Computed values

Crystal; Space group; Case; Functional; Volume [Å³ per atom]
trigonal GaAl5N6; P31m; biaxial ε∥ = -1%, (11-20) plane; PBE; 10.7